Compound  Symmetry  Case  Functional  Result
TaNi  P4/nmm  -0.75% (001) biaxial strain  hybrid DFT (HSE06)  density of states within about 0.2 eV of the Fermi level 0.409 states/eV per atom; mean Fermi velocity 5.809 10⁵ m/s; energy relative to the unstrained cell 1.909 meV/atom; mean in-plane stress, positive in tension -2.578 GPa
Cu3Rh2Pt  P3m1  in the Ru3Rh2Pt lattice  mBEEF  density of states within about 0.2 eV of the Fermi level 0.878 states/eV per atom; spin polarisation near the Fermi level -16.24 %; largest spin moment on one atom 0.528 μB
MgCdPd3Si  R3m  +0.8% [1-100] uniaxial strain  r2SCAN+rVV10  density of states within about 0.2 eV of the Fermi level 0.197 states/eV per atom
ErCu4Zn  F-43m  in the ScCu4Zn lattice  DFT-PBEsol  density of states within about 0.2 eV of the Fermi level 1.194 states/eV per atom; spin polarisation near the Fermi level -60.21 %; largest spin moment on one atom 2.597 μB
Mg3In  P63/mmc  -  DFT (r2SCAN)  density of states within about 0.2 eV of the Fermi level 0.406 states/eV per atom
Hf2ZrSe2Te4  P3m1  -  r2SCAN+D3(BJ)  density of states within about 0.2 eV of the Fermi level 0.150 states/eV per atom
Sc4Au3  R-3m  -  DFT (LDA)  density of states within about 0.2 eV of the Fermi level 1.137 states/eV per atom
V6AlSb  Pm-3  -  hybrid DFT (HSE06)  density of states within about 0.2 eV of the Fermi level 1.210 states/eV per atom
Ba2In6BiSb  Amm2  -  DFT (r2SCAN)  density of states within about 0.2 eV of the Fermi level 0.367 states/eV per atom
CoNiCuSn2  P3m1  -  vdW-DF-cx  density of states within about 0.2 eV of the Fermi level 0.605 states/eV per atom
rock-salt gallium monophosphide  Fm-3m  -  TASK  density of states within about 0.2 eV of the Fermi level 0.478 states/eV per atom; mean Fermi velocity 8.052 10⁵ m/s
PdRhIn2  Fm-3m  in the PdNiIn2 lattice  HISS+SOC  density of states within about 0.2 eV of the Fermi level 0.364 states/eV per atom; mean Fermi velocity 9.485 10⁵ m/s
HfPt2Ga  P63/mmc  -  DFT (r2SCAN)  density of states within about 0.2 eV of the Fermi level 0.382 states/eV per atom
NbWTiC3  Cm  -  DFT (r2SCAN)  density of states within about 0.2 eV of the Fermi level 0.586 states/eV per atom; Drude plasma energy (mean over directions) 2.974 eV; resistivity times mean free path, ρλ (mean over directions) 13.88 10⁻¹⁶ Ω m²
ordered ScAl0.25Ga0.75  Cm  at a pressure of 10 GPa  DFT-PBEsol  density of states within about 0.2 eV of the Fermi level 1.042 states/eV per atom
WPtCu  I4mm  -  vdW-DF3-opt1  density of states within about 0.2 eV of the Fermi level 0.496 states/eV per atom; mean Fermi velocity 4.691 10⁵ m/s